compound; system; functional; remark; result
interstitial H near the interface of amorphous Al2O3 on bixbyite In2O3(001); 4.9 Å into the amorphous Al2O3 from interface 2, bonded to 1 O at charge +1, bonded to 2 Al at charge -1; TASK; "one site in one model; the same calculation in HSE06 missed its lab check"; effective electron correlation energy, U_eff, of the defect in charge state 0 -2.98 eV
the gas-phase ion-pair formation e⁻ + GaOBr → GaBr⁺ + O⁻ + e⁻; -; CCSD(T)//ωB97X-D3(BJ); not checked against measurements; thermochemical threshold E_th(0 K) 11.45 eV
the gas-phase ion-pair formation e⁻ + GaCl2(OPh) → GaCl2⁻ + OPh⁺ + e⁻; -; PBE0-D3(BJ)//ωB97X-D3(BJ); not checked against measurements; thermochemical threshold E_th(0 K) 8.48 eV
hydroxylated monoclinic ZrO2(-111), with 4.5 bridging OH per nm², after replacing 4.5 OH per nm² by Br; removal of one surface atom as ZrBr4(g), 1.33 nm² cell; rev-vdW-DF2//r2SCAN+rVV10; "not checked against measurements; an upper bound"; lowest removal energy found among the sites, with any ligands supplied by the surface 6.68 eV